Q: What does r2SCAN+SOC give for hole carriers in Zn4P6ON12 [I-43m, cubic]?
A: The absolute Seebeck coefficient S(T = 300 K) at doping level N = 1e+18 cm⁻³ is 742 uV/K, the absolute Seebeck coefficient S(T = 300 K) at doping level N = 1e+19 cm⁻³ is 544 uV/K, the absolute Seebeck coefficient S(T = 300 K) at doping level N = 1e+20 cm⁻³ is 346 uV/K and the absolute Seebeck coefficient S(T = 300 K) at doping level N = 1e+21 cm⁻³ is 151 uV/K.